Calculated properties

* amorphous InGaZnO4, O atom (bonded to 3 In and 1 Zn; 3.02 Å from the defect) at interstitial H (charge +1; as a hydroxyl; nearest metals Zn at 2.3 Å, Ga at 2.4 Å, Zn at 2.8 Å, In at 3.0 Å and Ga at 3.1 Å): LAK on r2SCAN geometries (remark: such values missed their lab check; a learned potential made the glass; the structure isn't a minimum in HSE06; includes a lasting rearrangement of the glass) ¹⁷O quadrupolar coupling constant C_Q -2.20 MHz